crystal, space group, functional, result
K₂NaCoH₆, "Fm3̄m, no. 225", DFT (r2SCAN), computed least direct gap 2.04 eV
Zr₄NiBi₂, "I4/mcm, no. 140", DFT (r2SCAN), states at the Fermi level 0.84 per eV per atom
AuRuTe₄, "P2/m, no. 10", r²SCAN+rVV10, colour CIELAB (L*) 76; colour CIELAB (a*) 1; colour CIELAB (b*) 3; colour CIELAB (C*) 3
Ca₃PtIn₃Si₂, "P6̄2m, no. 189", DFT (r2SCAN), states at the Fermi level 0.26 per eV per atom